According to DFT (PBE), anatase TiO2 (space group I41/amd) (-1.2% biaxial strain in the (001) plane) has an electron effective mass of 0.61 m_e. When unstrained TiO2 (anatase, I41/amd) is measured, the electron mass is 1 m_e (approximate).
According to DFT (PBEsol), hexagonal C₅NbW₄ (space group P6̄m2) has a volume of 10 Å³/atom.
At the DFT (PBE) level, β-Zn2P2O7 (space group C2/m) (at 3 GPa) shows an electron effective mass of 0.42 m_e.
According to PET-OMAD-S (machine-learned potential), SnSi2O6 (space group C2) (+1.5% biaxial strain in the (001) plane) has an energy relative to the unstrained cell of 1.033 meV/atom and a mean in-plane stress, positive in tension of 0.767 GPa.
At the MACE-MPA-0 (machine-learned potential) level, Al2ZnSnO6 (space group P-6m2) (remark: without LO-TO splitting) shows a highest zone-center phonon of 804 cm-1.
At the PBE+D3(BJ) level, hexagonal CdSiZn (space group P6̄m2) (at 12 GPa) shows a density of states within about 0.2 eV of the Fermi level of 0.326 states/eV per atom.
According to PBEsol+D3(BJ), cubic AuCu₂In (space group F4̄3m) has a density of states within about 0.2 eV of the Fermi level of 0.257 states/eV per atom and a mean Fermi velocity of 13.01 10⁵ m/s.
At the DFT (PBE) level, HfZrGe2O8 (space group I-4) (-1% uniaxial strain along [110]) (remark: doubtful) shows a hole mass (harmonic mean over directions) of 1.462 m_e.
At the LAK level, rhombohedral C₃Hf₂NZr₂ (space group R3m) shows a calculated band gap of 0.0 eV.
At the PET-OMat-S (machine-learned potential) level, cubic GaMn₆N₂Pd (space group Fm3̄m) shows a formation energy of -0.3 eV/atom.
At the DFT (PBEsol) level, WC-type chromium monocarbide ((0001) biaxial strain, ε = -3%) (remark: without LO-TO splitting) shows a highest zone-center phonon of 650 cm-1.
At the DFT (PBE) level, YFeCu (space group Imma) (+1% biaxial strain in the (001) plane) shows a lattice constant a of 5.122 Å, a lattice constant b of 5.218 Å, a lattice constant c of 7.466 Å, a density of 6.934 g/cm³, a mean distance to the nearest neighbour of 2.727 Å and a shortest distance from Y to its first shell of neighbours of 3.011 Å.
At the SCAN level, monoclinic ordered Ge₀.₂₅Si₀.₇₅O₂ (space group C2) ((001) biaxial strain, ε = +1.2%) shows a hole mass (harmonic mean over directions) of 2.449 m_e.
According to HSE06 hybrid DFT, trigonal ordered In₀.₅Ga₀.₅As (space group P3m1) (using the InGaP₂ cell parameters) has a calculated band gap of 0.9 eV. Experiment gives unstrained In0.5Ga0.5As (alloy, F-43m) a band gap of 0.75 eV.
At the DFT (PBEsol) level, orthorhombic As₃BiGaIn₃ (space group Amm2) shows a bulk modulus of 49 GPa.
At the r2SCAN meta-GGA level, marcasite-type osmium diphosphide (uniaxial [100] strain of +2%, laterally clamped) (remark: doubtful) shows a static dielectric constant of 28.